Compound; Case; Functional; Remark; Result
SiO2(101) in the α-cristobalite phase functionalized with Si-H groups at 4.9 nm⁻²; reaction Si-H* + RuO4 → Si-(RuO4·H)*, 1.63 nm² periodic slab, gas held at 10 Pa; transition-state theory on optB88-vdW//r2SCAN+rVV10; "r2SCAN+rVV10 missed its lab check on sticking probabilities; a lower, reacted state exists"; "common logarithm of the net per-site reaction rate in s⁻¹ at 150 °C, competition from other reactions ignored -0.3; common logarithm of the net per-site reaction rate in s⁻¹ at 250 °C, competition from other reactions ignored -0.1; common logarithm of the net per-site reaction rate in s⁻¹ at 350 °C, competition from other reactions ignored 0.1; common logarithm of the net per-site reaction rate in s⁻¹ at 450 °C, competition from other reactions ignored 0.3"
clean W(110); "reaction Mo(NMe2)4 → Mo(NMe2)3* + NMe2* (Mo(NMe2)4 = tetrakis(dimethylamido)molybdenum) at a full inhibitor layer of aniline (bound by aniline → C6H6N* + ½ H2; 2.7 per nm²), 1.48 nm² periodic slab, gas held at 10 Pa"; transition-state theory on optB88-vdW//r2SCAN+rVV10; "not checked against measurements; from a constrained structure, not a true saddle; its electronic state is in doubt; the final products' energy is unknown; with estimated vibrations"; "common logarithm of the net per-site reaction rate in s⁻¹ at 150 °C, competition from other reactions ignored -44.7; common logarithm of the net per-site reaction rate in s⁻¹ at 250 °C, competition from other reactions ignored -37.4; common logarithm of the net per-site reaction rate in s⁻¹ at 350 °C, competition from other reactions ignored -32.3"
a-HfO2 with a surface OH coverage of 6.7 per nm²; "reaction [C3H4F3S]* + Hf(NMe2)4 → NMe2* + [C3H4F3S]Hf(NMe2)3 (Hf(NMe2)4 = tetrakis(dimethylamido)hafnium) at a full inhibitor layer of CF3C2H4SH (bound by CF3C2H4SH + OH* → C3H4SF3* + H2O; 3.3 per nm²), 1.19 nm² periodic slab, gas held at 10 Pa"; transition-state theory on r2SCAN+rVV10; "not checked against measurements; from a constrained structure, not a true saddle; one patch of a glass that a learned potential made; with estimated vibrations"; "common logarithm of the net per-site reaction rate in s⁻¹ at 150 °C, competition from other reactions ignored -18.6; common logarithm of the net per-site reaction rate in s⁻¹ at 250 °C, competition from other reactions ignored -16.6; common logarithm of the net per-site reaction rate in s⁻¹ at 350 °C, competition from other reactions ignored -15.2"
clean Ru(0001); "reaction [C6H8]H* + RuO4 → [C6H8]ORuO2(OH)* at a full inhibitor layer of 1-hexyne (bound by BuCCH → C6H9* + ½ H2; 6.3 per nm²), 1.57 nm² periodic slab, gas held at 10 Pa"; transition-state theory on optB88-vdW//r2SCAN+rVV10; "not checked against measurements; an unconfirmed saddle; its electronic state is in doubt; the adsorbed precursor is ionized, so this holds only at about one per cell; with estimated vibrations"; "common logarithm of the net per-site reaction rate in s⁻¹ at 150 °C, competition from other reactions ignored -5.1; common logarithm of the net per-site reaction rate in s⁻¹ at 250 °C, competition from other reactions ignored -4.2; common logarithm of the net per-site reaction rate in s⁻¹ at 350 °C, competition from other reactions ignored -3.6"
wurtzite CoO(0001) with 5.7 bridging OH per nm² (a model of native cobalt oxide); "reaction MoO2Cl2 → MoO2Cl* + Cl* at a full inhibitor layer of butanethiol (bound by BuSH + OH* → C4H9S* + H2O; 5.7 per nm²), less one molecule per cell,, 1.40 nm² periodic slab, gas held at 10 Pa"; transition-state theory on rev-vdW-DF2//r2SCAN+rVV10; "not checked against measurements; a product has no bond to the surface, and might desorb; a surface atom is drawn up, over an unknown barrier; from a constrained structure, not a true saddle; the product can fall back, so it assumes a further step that takes 1 s; the top may be a constrained point on the way into the layer; this method nearly closes the oxide's gap; with estimated vibrations"; "common logarithm of the net per-site reaction rate in s⁻¹ at 250 °C, competition from other reactions ignored -4.7; common logarithm of the net per-site reaction rate in s⁻¹ at 400 °C, competition from other reactions ignored -6.6; common logarithm of the net per-site reaction rate in s⁻¹ at 550 °C, competition from other reactions ignored -7.7"
amorphous Si3N4 with 4.3 NH2 and 4.3 NH per nm²; "reaction [C5H7O2]* + Ru(cymene)(chd) → [C5H7O2]Ru(cymene)* + chd (Ru(cymene)(chd) = (1,3-cyclohexadiene)(p-cymene)ruthenium) at a full inhibitor layer of acetylacetone (enol) (bound by Hacac + NH2* → C5H7O2* + NH3; 3.4 per nm²), 1.16 nm² cell, gas at 10 Pa"; transition-state theory on rev-vdW-DF2//r2SCAN+rVV10; "not checked against measurements; its edge-sharing tetrahedra may be unusually reactive; no saddle was found; one patch of a glass that a learned potential made; the products lie above the transition state; the slab has a lower form; with estimated vibrations"; "common logarithm of the net per-site reaction rate in s⁻¹ at 150 °C, competition from other reactions ignored -22.8; common logarithm of the net per-site reaction rate in s⁻¹ at 250 °C, competition from other reactions ignored -18.1; common logarithm of the net per-site reaction rate in s⁻¹ at 350 °C, competition from other reactions ignored -15.0"
amorphous WO3 with 4.1 × 10¹⁴ OH/cm² (model of W native oxide); "reaction C2H3O2* + H2 → AcOH + H* at a full inhibitor layer of acetic acid (bound by AcOH + OH* → C2H3O2* + H2O; 3.4 per nm²), 1.46 nm² periodic slab, gas held at 10 Pa"; transition-state theory on HSE06-D3(BJ)//r2SCAN+rVV10; "r2SCAN+rVV10 missed its lab check on layers' densities and losses; from a constrained structure, not a true saddle; one patch of a glass that a learned potential made; other bonds change too; the loss may only thin the layer; the reference surface relaxed to a lower form; with estimated vibrations"; "common logarithm of the net per-site reaction rate in s⁻¹ at 150 °C, competition from other reactions ignored -7.2; common logarithm of the net per-site reaction rate in s⁻¹ at 250 °C, competition from other reactions ignored -5.1; common logarithm of the net per-site reaction rate in s⁻¹ at 350 °C, competition from other reactions ignored -3.6; common logarithm of the net per-site reaction rate in s⁻¹ at 450 °C, competition from other reactions ignored -2.5"
a-Al2O3 with a surface OH coverage of 7.2 per nm²; "reaction O-H* + MoCl5 → O-MoCl4* + HCl at a full inhibitor layer of trimethoxy(phenyl)silane (bound by SiPh(OMe)3 + H* → SiC8H11O2* + CH4O; 1.8 per nm²), 1.11 nm² periodic slab, gas held at 10 Pa"; transition-state theory on HSE06-D3(BJ)//r2SCAN+rVV10; "not checked against measurements; one patch of a glass that a learned potential made; the slab has a lower form; with estimated vibrations"; "common logarithm of the net per-site reaction rate in s⁻¹ at 250 °C, competition from other reactions ignored -2.6; common logarithm of the net per-site reaction rate in s⁻¹ at 400 °C, competition from other reactions ignored -2.3; common logarithm of the net per-site reaction rate in s⁻¹ at 550 °C, competition from other reactions ignored -2.1"
silicon (100) surface, 2×1 dimer reconstruction, with one chlorine atom on each dimer atom; reaction MoOCl4 → MoOCl4 (which only trades Cl with the surface, and is left with no bond to it), 1.18 nm² periodic slab, gas held at 10 Pa; transition-state theory on optB88-vdW//r2SCAN+rVV10; "r2SCAN+rVV10 missed its lab check on sticking probabilities; a product has no bond to the surface, and might desorb; the product can fall back, so it assumes a further step that takes 1 s; the saddle covers only part of the step"; "common logarithm of the net per-site reaction rate in s⁻¹ at 150 °C, competition from other reactions ignored -8.8; common logarithm of the net per-site reaction rate in s⁻¹ at 250 °C, competition from other reactions ignored -9.5; common logarithm of the net per-site reaction rate in s⁻¹ at 350 °C, competition from other reactions ignored -10.0; common logarithm of the net per-site reaction rate in s⁻¹ at 450 °C, competition from other reactions ignored -10.3"
clean (100) surface of TiN; "reaction [C2H5S]* + Ru(EtCp)2 → EtCp* + [C2H5S]Ru(EtCp) (Ru(EtCp)2 = bis(ethylcyclopentadienyl)ruthenium) at a full inhibitor layer of diethyl disulfide (bound by Et2S2 → 2 C2H5S*; 2.8 per nm²), 1.78 nm² periodic slab, gas held at 10 Pa"; transition-state theory on rev-vdW-DF2//r2SCAN+rVV10; "not checked against measurements; from a constrained structure, not a true saddle; its electronic state is in doubt; the final products' energy is unknown; with estimated vibrations"; "common logarithm of the net per-site reaction rate in s⁻¹ at 150 °C, competition from other reactions ignored -57.5; common logarithm of the net per-site reaction rate in s⁻¹ at 250 °C, competition from other reactions ignored -46.7; common logarithm of the net per-site reaction rate in s⁻¹ at 350 °C, competition from other reactions ignored -39.3"
bare Cu(111); "reaction C8H17S* + H2 → OctSH + H* at a full inhibitor layer of 1-octanethiol (bound by OctSH → C8H17S* + ½ H2; 6.1 per nm²), 1.48 nm² cell, gas at 10 Pa"; transition-state theory on r2SCAN+rVV10; "this method missed its lab check on layers' densities and losses; a higher saddle may lie on the way"; "common logarithm of the net per-site reaction rate in s⁻¹ at 150 °C, competition from other reactions ignored -18.3; common logarithm of the net per-site reaction rate in s⁻¹ at 250 °C, competition from other reactions ignored -12.9; common logarithm of the net per-site reaction rate in s⁻¹ at 350 °C, competition from other reactions ignored -9.2; common logarithm of the net per-site reaction rate in s⁻¹ at 450 °C, competition from other reactions ignored -6.6"
disordered RuO2/Ru(0001) with 3.8 OH nm⁻², a stand-in for ruthenium's native oxide; "reaction O-H* + Hf(NMe2)4 → O-Hf(NMe2)3* + HNMe2 (Hf(NMe2)4 = tetrakis(dimethylamido)hafnium) at a full inhibitor layer of bis(dimethylamino)dimethylsilane (bound by SiMe2(NMe2)2 + H* → SiC4H12N* + C2H7N; 1.9 per nm²), less one molecule per cell,, 1.57 nm² periodic slab, gas held at 10 Pa"; transition-state theory on optB88-vdW//r2SCAN+rVV10; "not checked against measurements; from a constrained structure, not a true saddle; its electronic state is in doubt; one patch of a glass that a learned potential made; the products lie above the transition state; with estimated vibrations"; "common logarithm of the net per-site reaction rate in s⁻¹ at 150 °C, competition from other reactions ignored 4.1; common logarithm of the net per-site reaction rate in s⁻¹ at 250 °C, competition from other reactions ignored 4.1; common logarithm of the net per-site reaction rate in s⁻¹ at 350 °C, competition from other reactions ignored 4.0"
clean Mo(110); "reaction C4H10O3P* + H2 → BuPO3H2 + H* at a full inhibitor layer of butylphosphonic acid (bound by BuPO3H2 → PC4H10O3* + ½ H2; 5.9 per nm²), 1.54 nm² periodic slab, gas held at 10 Pa"; transition-state theory on rev-vdW-DF2//r2SCAN+rVV10; "r2SCAN+rVV10 missed its lab check on layers' densities and losses; a higher saddle may lie on the way; a lower path may exist; other bonds change too; the loss may only thin the layer"; "common logarithm of the net per-site reaction rate in s⁻¹ at 150 °C, competition from other reactions ignored -10.9; common logarithm of the net per-site reaction rate in s⁻¹ at 250 °C, competition from other reactions ignored -8.2; common logarithm of the net per-site reaction rate in s⁻¹ at 350 °C, competition from other reactions ignored -6.4; common logarithm of the net per-site reaction rate in s⁻¹ at 450 °C, competition from other reactions ignored -5.1"
Si0.5Ge0.5(100) whose mixed Si-Ge dimers bear OH on Si and H on Ge, on alternating sides of the row; reaction O-H* + Hf(NMe2)4 → O-Hf(NMe2)3* + HNMe2 (Hf(NMe2)4 = tetrakis(dimethylamido)hafnium), 1.22 nm² periodic slab, gas held at 10 Pa; transition-state theory on HSE06-D3(BJ)//r2SCAN+rVV10; "r2SCAN+rVV10 missed its lab check on sticking probabilities; an upper limit; no saddle was found; one random arrangement of the alloy"; "common logarithm of the net per-site reaction rate in s⁻¹ at 150 °C, competition from other reactions ignored 4.1; common logarithm of the net per-site reaction rate in s⁻¹ at 250 °C, competition from other reactions ignored 4.1; common logarithm of the net per-site reaction rate in s⁻¹ at 350 °C, competition from other reactions ignored 4.0; common logarithm of the net per-site reaction rate in s⁻¹ at 450 °C, competition from other reactions ignored 4.0"